First-principles data

[HSE06 on r²SCAN geometries] amorphous InGaZnO4 quenched at 270 K/ps, O atom (of a hydroxyl; neighbours Zn at 2.08 Å (which has 4 O), In at 2.22 Å (6 O), In at 2.25 Å (6 O); H at 0.971 Å; 0.97 Å from the defect) at interstitial H (charge +1; as a hydroxyl; nearest metals In at 2.7 Å, Zn at 2.8 Å, In at 2.8 Å, In at 3.1 Å and In at 3.1 Å) (remark: such values missed their lab check; a learned potential made the glass; includes a lasting rearrangement of the glass): quadrupole coupling C_Q of ¹⁷O = -6.48 MHz, field-gradient asymmetry η = 0.08
[LAK on r²SCAN geometries] amorphous In-Ga-Zn oxide (In:Ga:Zn = 1:1:2), O atom (bonded to 3 In and 1 Zn; 3.18 Å from the defect) at interstitial H (charge +1; as a hydroxyl; nearest metals Ga at 2.4 Å, Zn at 2.6 Å, Zn at 2.8 Å, Ga at 2.8 Å and In at 3.0 Å) (remark: such values missed their lab check; a learned potential made the glass): quadrupole coupling C_Q of ¹⁷O = 2.51 MHz
[r²SCAN with semicore states] amorphous mixed oxide of indium, gallium and zinc in the atomic proportions 4:1:1, O atom (bonded to 4 In at 2.15 to 2.39 Å), pristine structure from quench run 4 (remark: such values missed their lab check; a learned potential made the glass): quadrupole coupling C_Q of ¹⁷O = 2.77 MHz
[HSE06 on r²SCAN geometries] Ga2O3 (amorphous), O atom (bonded to 3 Ga; 3.75 Å from the defect) at interstitial H (charge -1; as H on metal; nearest metals Ga at 1.6 Å, Ga at 2.1 Å, Ga at 2.8 Å, Ga at 2.8 Å and Ga at 3.5 Å) (remark: such values missed their lab check; a learned potential made the glass; usually not the lowest form at this charge): quadrupole coupling C_Q of ¹⁷O = 5.96 MHz
[LAK on r²SCAN geometries] amorphous mixed oxide of indium, gallium and zinc in the atomic proportions 5:1:6, O atom (bonded to 2 In and 2 Zn at 1.93 to 2.25 Å), pristine structure from quench run 1 (remark: such values missed their lab check; a learned potential made the glass): quadrupole coupling C_Q of ¹⁷O = 1.99 MHz
[LAK on r²SCAN geometries] amorphous mixed oxide of indium, gallium and zinc in the atomic proportions 3:1:2, O atom (bonded to 3 In and 1 Zn; 3.50 Å from the defect) at interstitial H (charge -1; as H on metal; nearest metals Zn at 1.7 Å, In at 2.0 Å, Ga at 2.9 Å, Zn at 2.9 Å and Zn at 3.2 Å) (remark: such values missed their lab check; a learned potential made the glass; usually not the lowest form at this charge; the sign means little, as η is near 1): quadrupole coupling C_Q of ¹⁷O = 1.63 MHz
[r²SCAN] gallium zinc oxide (amorphous, 5 Ga per 1 Zn), O atom (bonded to 2 Ga and 1 Zn; 3.87 Å from the defect) at interstitial H (charge -1; as a hydroxyl; nearest metals Ga at 2.3 Å, Zn at 2.8 Å, Ga at 3.0 Å, Ga at 3.1 Å and Ga at 3.1 Å) (remark: such values missed their lab check; a learned potential made the glass; metals trap two of the electrons, and in HSE06 such forms are almost never as stable as charge +1): quadrupole coupling C_Q of ¹⁷O = 5.81 MHz, field-gradient asymmetry η = 0.73
[LAK on r²SCAN geometries] amorphous mixed oxide of indium, gallium and zinc in the atomic proportions 2:1:1, O atom (bonded to 2 In and 2 Zn; 3.24 Å from the defect) at interstitial H (charge -1; as H on metal; nearest metals Ga at 1.8 Å, In at 2.0 Å, Zn at 2.5 Å, In at 3.1 Å and Ga at 3.2 Å) (remark: such values missed their lab check; a learned potential made the glass; usually not the lowest form at this charge; the sign means little, as η is near 1): quadrupole coupling C_Q of ¹⁷O = 1.78 MHz